Simulation summary

When rhombohedral In3B2AsSb4 [R3m] is calculated with HSE06, the formation energy from the elements is 0.2 eV atom⁻¹. When Ni2CuAgC8N8 [Amm2] is calculated with rVV10 (remark: doubtful), the formation energy from the elements is 0.4 eV atom⁻¹. We ran r2SCAN on WZrGe2 [P-6m2] and found that its formation energy from the elements is -0.1 eV atom⁻¹. We ran r2SCAN on monoclinic GaBrI2 [C2/m] (remark: doubtful: it includes the strain energy of another functional's geometry) and found that its formation energy from the elements is -0.9 eV atom⁻¹. We ran r2SCAN on orthorhombic ordered TiSi0.5Ge0.5 [Cmmm] and found that its formation energy from the elements is -0.5 eV atom⁻¹. When monoclinic ordered MoTe0.25S0.25Se1.5 [Cm] is calculated with MACE-MPA-0+D3(BJ) (machine-learned potential), the formation energy from the elements is -0.7 eV atom⁻¹. When tetragonal Sr2AgGa [P4/mmm] is calculated with SG4, the formation energy from the elements is -0.2 eV atom⁻¹. When tetragonal Mn3SnAs [P-4m2] is calculated with LDA, the formation energy from the elements is 0.4 eV atom⁻¹. When SrRh2Sb2 [P3221] is calculated with LDA, the formation energy from the elements is -0.6 eV atom⁻¹. When tetragonal TaPt [P4/nmm] is calculated with PET-OMat-S (machine-learned potential), the formation energy from the elements is -0.6 eV atom⁻¹. We ran r2SCAN on tetragonal ordered NaAl0.5Ga0.5S2 [I-42m] and found that its formation energy from the elements is -1.3 eV atom⁻¹. When orthorhombic Sc2TaAsO8 [Cmmm] is calculated with HSE06, the formation energy from the elements is -2.7 eV atom⁻¹. We ran PBEsol on monoclinic Ca4Al3CoO10 [C2] and found that its formation energy from the elements is -2.8 eV atom⁻¹. When cubic YbNi4Zn [F-43m] is calculated with HSE06 (remark: doubtful), the formation energy from the elements is -0.1 eV atom⁻¹. We ran vdW-DF-cx on cubic Sr2LaFeO6 [Fm-3m] (remark: not the ground state; doubtful: it includes the strain energy of another functional's geometry) and found that its formation energy from the elements is -2.6 eV atom⁻¹. We ran MS0 on Cr3Si-type Mo3Pt and found that its formation energy from the elements is -0.1 eV atom⁻¹.